DFT results

*RuO(C6H6) → *Ru(C6H6) + *O over Ru(0001) was studied in optB88-vdW//rev-vdW-DF2 (remark: the same calculation in rev-vdW-DF2 missed its lab check), where its forward barrier E_a,fwd, referenced to the adsorbed reactant equals 0.14 eV. Within optB88-vdW//rev-vdW-DF2, *CH3O → *CH3 + *O over Mo(110) (remark: the same calculation in rev-vdW-DF2 missed its lab check; a stray imaginary mode, so a lower structure may lie near) is found to have a forward barrier E_a,fwd, referenced to the adsorbed reactant of 1.19 eV. the reaction Rh(acac)(cod)* → Rh(cyclo[CH2CH2CHCHCH2CHCHCH])(acac)* + H* on Rh(211) (acac: acetylacetonate, cod: 1,5-cyclooctadiene) was studied in rev-vdW-DF2 (remark: this method missed its lab check), where its forward barrier E_a,fwd, referenced to the adsorbed reactant equals 0.57 eV and its TS energy vs. gas-phase reactant equals -2.37 eV. the reaction SiHCl3* → SiCl3* + H* on Ni/Si-terminated NiSi(111) was studied in optB88-vdW//rev-vdW-DF2 (remark: the same calculation in rev-vdW-DF2 missed its lab check), where its forward barrier E_a,fwd, referenced to the adsorbed reactant equals 0.36 eV and its TS energy vs. gas-phase reactant equals -0.13 eV. Within RPBE//rev-vdW-DF2, the reaction Ir(chd)* → Ir(cyclo[CH2CHCHCHCHCH])* + H* on Ir(111) (chd: 1,3-cyclohexadiene) is found to have a forward barrier E_a,fwd, referenced to the adsorbed reactant of 0.87 eV. Within rev-vdW-DF2, the reaction CH3NH* → CH3* + NH* on Sc/Si-terminated ScSi(010) (axes c < a < b) (remark: this method missed its lab check) is found to have a forward barrier E_a,fwd, referenced to the adsorbed reactant of 1.82 eV. CH2NH2(a) → CH2(a) + NH2(a) on the Si-terminated (111) surface of TiSi2 with the C54 structure was studied in rev-vdW-DF2 (remark: this method missed its lab check), where its forward barrier E_a,fwd, referenced to the adsorbed reactant equals 1.18 eV. Within rev-vdW-DF2, the reaction Si2H6* → 2 SiH3* on Si-terminated tetragonal MoSi2(112) precovered with 16.9 Si per nm² (A = 1.24 nm²) (remark: this method missed its lab check on clean surfaces' barriers; the surface itself rearranges; the layer rearranges into a lower form than its reference; the layer has a lower arrangement that the search missed; counts from the reactant's rearranged layer) is found to have a forward barrier E_a,fwd, referenced to the adsorbed reactant of 0.83 eV and an E_a of the reverse step, with the products adsorbed apart as the reference of 2.28 eV. the bond-breaking step Al(CH3CH(CH2)CH3)Br2_ads → Al(CH3CH(CH2)CH3)Br_ads + Br_ads on the Al/Sc-terminated Al3Sc(111) slab was studied in RPBE//rev-vdW-DF2, where its forward barrier E_a,fwd, referenced to the adsorbed reactant equals 0.08 eV and its TS energy vs. gas-phase reactant equals -0.67 eV. the bond-breaking step that turns adsorbed CHNH into adsorbed CNH plus hydrogen adatom on N/Ti-terminated TiN(100) was studied in r²SCAN+rVV10//rev-vdW-DF2 (remark: the same calculation in rev-vdW-DF2 missed its lab check), where its forward barrier E_a,fwd, referenced to the adsorbed reactant equals 1.39 eV. Within optB88-vdW//rev-vdW-DF2, the reaction SiF2N(CH3)2* → N(CH3)2* + SiF2* on Si-terminated MnP-type RhSi(011) (axes b < a < c) (remark: the same calculation in rev-vdW-DF2 missed its lab check) is found to have a forward barrier E_a,fwd, referenced to the adsorbed reactant of 0.51 eV. the reaction SiCl2I2* → SiClI2* + Cl* on Ru/Si-terminated CsCl-type RuSi(110) was studied in rev-vdW-DF2 (remark: this method missed its lab check; the path may rise further; it probably has a faster way to split; only an estimate, as no saddle converged; further bonds break past the saddle), where its forward barrier E_a,fwd, referenced to the adsorbed reactant equals 0.09 eV and its TS energy vs. gas-phase reactant equals -0.99 eV. cleavage of fluorine from surface-bound SiFN(CH3)2, with SiN(CH3)2 and F both staying adsorbed, on NbSi2(10-12) terminated by silicon was studied in r²SCAN+rVV10//rev-vdW-DF2 (remark: the same calculation in rev-vdW-DF2 missed its lab check), where its forward barrier E_a,fwd, referenced to the adsorbed reactant equals 1.07 eV. Within RPBE//rev-vdW-DF2, cyclo[CH(SiI)CHCHCHCH]* -> cyclo[CH(Si)CHCHCHCH]* + I* on Si-terminated NiSi2(111) is found to have a forward barrier E_a,fwd, referenced to the adsorbed reactant of 0.17 eV. Within rev-vdW-DF2, cleavage of fluorine from surface-bound Al(C2H5)2F, with Al(C2H5)2 and F both staying adsorbed, on Al3Ti(110) terminated by aluminum (remark: this method missed its lab check) is found to have a forward barrier E_a,fwd, referenced to the adsorbed reactant of 0.52 eV and a TS energy vs. gas-phase reactant of -0.87 eV. the reaction Ta(NH2)Cl* → Ta(HCl)(NH)* on N-terminated ε-TaN(10-11) was studied in RPBE//rev-vdW-DF2, where its forward barrier E_a,fwd, referenced to the adsorbed reactant equals 3.09 eV.